* Si3N4, (0001)-oriented film, about 7 Å thick, with As for the outermost N: DFT (PBEsol) ⟨dNN⟩ 1.789 Å, thickness d from the bottommost to the topmost atom 8.264 Å, shortest interatomic distance between a substituted site and the remainder of the film 2.813 Å
* rhombohedral GeSb2S2Te2 [R3m], two-dimensional crystal, 1 layer: rev-vdW-DF2 ⟨dNN⟩ 2.802 Å, thickness d from the bottommost to the topmost atom 10.75 Å, cell length a 4.047 Å
* monoclinic Ga3AlAs2P2(010) slab [Cm], 5.9 Å film: r2SCAN meta-GGA ⟨dNN⟩ 2.367 Å, extent of the slab's atomic coordinates along the surface normal 4.465 Å, closest atom–atom distance 2.316 Å
* rhombohedral ScInO3(0001) slab [R-3], 4.8 Å film: DFT (PBEsol) ⟨dNN⟩ 2.005 Å, extent of the slab's atomic coordinates along the surface normal 3.123 Å, closest atom–atom distance 1.985 Å
* tetragonal NbRh(110) slab [P4/mmm], 8.0 Å film: r2SCAN meta-GGA ⟨dNN⟩ 2.732 Å, extent of the slab's atomic coordinates along the surface normal 5.905 Å, closest atom–atom distance 2.709 Å
* monoclinic Sn2Ge2C(010) slab [Cm], 5.9 Å film: DFT (PBE) ⟨dNN⟩ 2.262 Å, extent of the slab's atomic coordinates along the surface normal 5.052 Å, closest atom–atom distance 1.398 Å
* orthorhombic Ag3Sn(100) slab, 9.8 Å film: DFT (PBE) ⟨dNN⟩ 2.965 Å, extent of the slab's atomic coordinates along the surface normal 7.422 Å, closest atom–atom distance 2.948 Å
* tetragonal Hf4TiN5(110) slab [I4/mmm], 8.9 Å film: DFT (PBEsol) ⟨dNN⟩ 2.130 Å, extent of the slab's atomic coordinates along the surface normal 6.827 Å, closest atom–atom distance 2.018 Å
* rhombohedral CoCuSi4(11-20) slab [R-3m], 3.8 Å film: DFT (PBEsol) ⟨dNN⟩ 2.314 Å, extent of the slab's atomic coordinates along the surface normal 2.312 Å, closest atom–atom distance 2.290 Å
* orthorhombic Sb2Te3 [Pnma], two-dimensional crystal, 2 layers: PBE+D3(BJ) ⟨dNN⟩ 2.903 Å, thickness d from the bottommost to the topmost atom 12.65 Å, average spacing between adjacent layers 6.701 Å
* trigonal TaNbC(11-20) slab [P3m1], 9.3 Å film: DFT (PBEsol) ⟨dNN⟩ 2.122 Å, extent of the slab's atomic coordinates along the surface normal 7.612 Å, closest atom–atom distance 2.082 Å
* K5Ca2Bi3 [I4/mmm], (100) surface, 11.3 Å film: DFT (PBE) ⟨dNN⟩ 3.434 Å, extent of the slab's atomic coordinates along the surface normal 9.422 Å, closest atom–atom distance 3.147 Å
* trigonal MoSTe [P-3m1], two-dimensional crystal, 1 layer: PBE+D3(BJ) ⟨dNN⟩ 2.517 Å, thickness d from the bottommost to the topmost atom 3.389 Å, cell length a 3.321 Å
* rhombohedral CoNi(10-10) slab [R-3m], 3.5 Å film: DFT (PBEsol) ⟨dNN⟩ 2.349 Å, extent of the slab's atomic coordinates along the surface normal 2.627 Å, closest atom–atom distance 2.302 Å
* Na2ReIBr5, two-dimensional crystal: DFT (PBEsol) ⟨dNN⟩ 2.624 Å, thickness d from the bottommost to the topmost atom 3.218 Å, cell length a 7.191 Å, b-axis length 12.33 Å, ⟨dNN⟩ for I 2.707 Å, ⟨dNN⟩ for Br 2.517 Å
* hexagonal HfZr(11-20) slab [P-6m2], 6.3 Å film: DFT (PBEsol) ⟨dNN⟩ 2.976 Å, extent of the slab's atomic coordinates along the surface normal 4.459 Å, closest atom–atom distance 2.970 Å
* orthorhombic Ta2TiC3(001) slab [Immm], 9.4 Å film: DFT (PBE) ⟨dNN⟩ 2.164 Å, extent of the slab's atomic coordinates along the surface normal 7.843 Å, closest atom–atom distance 2.100 Å
* rhombohedral Zr2CO(10-10) slab [R-3m], 3.8 Å film: DFT (PBE) ⟨dNN⟩ 2.172 Å, extent of the slab's atomic coordinates along the surface normal 3.591 Å, closest atom–atom distance 2.138 Å
* rhombohedral graphite (C), two-dimensional crystal, 4 layers: rVV10 ⟨dNN⟩ 1.426 Å, thickness d from the bottommost to the topmost atom 10.14 Å, average spacing between adjacent layers 3.381 Å
* orthorhombic TiVO4(100) slab [Cmmm], 12.9 Å film: DFT (PBEsol) ⟨dNN⟩ 1.835 Å, extent of the slab's atomic coordinates along the surface normal 12.56 Å, closest atom–atom distance 1.738 Å
* TaCr2 [P63/mmc], (10-10) surface, 12.6 Å film: DFT (PBEsol) (remark: doubtful) ⟨dNN⟩ 2.484 Å, extent of the slab's atomic coordinates along the surface normal 11.13 Å, closest atom–atom distance 2.223 Å
* cubic Li3Sb(110) slab, 13.9 Å film: DFT (PBE) ⟨dNN⟩ 2.746 Å, extent of the slab's atomic coordinates along the surface normal 11.85 Å, closest atom–atom distance 2.680 Å
* rhombohedral Bi2SeTe2 [R3m], two-dimensional crystal, 3 layers: rev-vdW-DF2 ⟨dNN⟩ 3.042 Å, thickness d from the bottommost to the topmost atom 27.50 Å, average spacing between adjacent layers 10.03 Å
* InAlN2 [I-42d], (110) surface, 5.0 Å film: DFT (PBE) ⟨dNN⟩ 1.900 Å, extent of the slab's atomic coordinates along the surface normal 3.731 Å, closest atom–atom distance 1.812 Å
* cubic NiCuSi(110) slab [F-43m], 9.5 Å film: DFT (PBEsol) ⟨dNN⟩ 2.293 Å, extent of the slab's atomic coordinates along the surface normal 7.865 Å, closest atom–atom distance 2.264 Å
* MgCo3O4 [C2/m], (100) surface, 14.3 Å film: DFT (PBEsol) (remark: not the ground state) ⟨dNN⟩ 1.982 Å, extent of the slab's atomic coordinates along the surface normal 13.28 Å, closest atom–atom distance 1.812 Å
* Al [Fm-3m], (311) surface, 3.6 Å film: DFT (PBEsol) ⟨dNN⟩ 2.774 Å, extent of the slab's atomic coordinates along the surface normal 2.458 Å, closest atom–atom distance 2.774 Å
* orthorhombic FeNiB2(100) slab [Pmn21], 6.1 Å film: DFT (PBE) (remark: doubtful) ⟨dNN⟩ 1.930 Å, extent of the slab's atomic coordinates along the surface normal 4.659 Å, closest atom–atom distance 1.787 Å
* tetragonal Cu3SbSe4(100) slab [I-42m], 14.1 Å film: r2SCAN meta-GGA (remark: doubtful: the cell's symmetry or starting geometry may have kept it from a lower structure) ⟨dNN⟩ 2.385 Å, extent of the slab's atomic coordinates along the surface normal 13.58 Å, closest atom–atom distance 2.284 Å
* tetragonal LiCoAs(001) slab [P4/nmm], 18.2 Å film: r2SCAN meta-GGA ⟨dNN⟩ 2.438 Å, extent of the slab's atomic coordinates along the surface normal 16.05 Å, closest atom–atom distance 2.318 Å
* Li2NbBiO6 [R-3], (11-20) surface, 7.9 Å film: DFT (PBE) ⟨dNN⟩ 1.950 Å, extent of the slab's atomic coordinates along the surface normal 7.243 Å, closest atom–atom distance 1.775 Å
* orthorhombic CuTe, two-dimensional crystal, 2 layers: r2SCAN+D3(BJ) ⟨dNN⟩ 2.585 Å, thickness d from the bottommost to the topmost atom 10.88 Å, average spacing between adjacent layers 7.052 Å